Computed values

According to DFT-r2SCAN, zinc replacing germanium at the Shockley partial of 90° character in germanium (Fd-3m) (Burgers vector 1/6⟨112⟩, line along ⟨110⟩, glide plane (111), core structure: glide set, with the double-period reconstruction, one defect per 16.1 Å of line) (remark: this method missed its lab check in Si) has a dislocation binding energy of the defect with charge -2, positive if attractive of 0.49 eV.
At the HSE06 on r2SCAN geometries level, Ti on an interstitial site at the 90° Lomer dislocation in silicon (Fd-3m) (Burgers vector 1/2⟨110⟩, line along ⟨110⟩, glide plane (001), core structure: 5/7 ring, one defect per 15.4 Å of line) (remark: the same calculation in r2SCAN missed its lab check; the clean core has a lower form, which was corrected for; the crystal between the cell's cores is strongly sheared) shows a dislocation binding energy of the defect with charge +1, positive if attractive of 0.23 eV and a dislocation binding energy of the defect with charge 0, positive if attractive of 0.70 eV.
According to RPBE, Cr solute substituting for Ni at the edge dislocation with Burgers vector 1/2⟨110⟩ in nickel (Fm-3m) (b = 1/2⟨110⟩, line direction ⟨112⟩, slip plane (111), defect spacing of 8.7 Å along the line) (remark: the same calculation in r2SCAN missed its lab check; the guest's moment changes sign between sites or methods) has a binding energy to the dislocation (positive = attractive) of 0.12 eV.
According to r2SCAN on PBEsol geometries, interstitial F at the 1/2⟨110⟩ 60° dislocation in Ir (Fm-3m) (Burgers vector 1/2⟨110⟩, line along ⟨110⟩, glide plane (111), one defect per 8.1 Å of line) (remark: this method missed its lab check in other metals) has a binding energy to the dislocation (positive = attractive) of 3.74 eV.
At the DFT-r2SCAN level, interstitial Mg at the core of the pure screw threading dislocation with b = [0001] in gallium nitride (P63mc) ([0001] Burgers vector, [0001] line, energetically preferred core among those found, defect–defect distance along the line 10.4 Å) (remark: this method missed its lab check in Si; the core shifts or is rebuilt, so it depends on the defects' spacing) shows a defect–dislocation binding energy at EF = EV + 1.02 eV, positive for attraction of 2.20 eV and a defect–dislocation binding energy at EF = EV + 2.25 eV, positive for attraction of 4.77 eV.
According to RPBE on PBEsol geometries, Rh-site Pt impurity at the 60° dislocation (b = 1/2⟨110⟩) in rhodium (Fm-3m) (b = 1/2⟨110⟩, line direction ⟨110⟩, slip plane (111), defect spacing of 8.0 Å along the line) (remark: the same calculation in r2SCAN missed its lab check in other metals) has a binding energy to the dislocation (positive = attractive) of 0.11 eV.
At the HSE06 on r2SCAN geometries level, Cu on Si's site at the Si core of the basal 30° Shockley partial in SiC (P63mc) (4H polytype, Burgers vector 1/3⟨1-100⟩, line along ⟨11-20⟩, glide plane (0001), core structure: glide set, with its core atoms paired along the line, one defect per 12.3 Å of line) (remark: the same calculation in r2SCAN missed its lab check in Si) shows a defect–dislocation binding energy at EF = EV + 0.72 eV, positive for attraction of 2.74 eV and a defect–dislocation binding energy at EF = EV + 2.96 eV, positive for attraction of 0.98 eV.
At the dielectric-dependent r2SCAN hybrid on r2SCAN geometries level, substitutional Cu on the Ga site at the As-core 90° Shockley partial in gallium arsenide (F-43m) (Burgers vector 1/6⟨112⟩, line along ⟨110⟩, glide plane (111), core structure: glide set, with the double-period reconstruction, one defect per 16.0 Å of line) (remark: the same calculation in r2SCAN missed its lab check in Si; includes the potential of a charged line, which depends on the cell) shows a dislocation binding energy of the defect with charge -2, positive if attractive of 1.17 eV.